{"compound": "molybdenum atom replacing ruthenium at the Σ3 [1-10](112) symmetric tilt grain boundary in RuAl of CsCl type", "system": "solute swapped for a Ru atom 1.3 Å from the plane of the boundary, one per 0.87 nm² of boundary area", "method": "r2SCAN", "remark": "not checked against measurements; the host has moments that may be an artifact", "segregation energy from a substitutional site in bulk RuAl (negative if bound) [eV]": -0.69}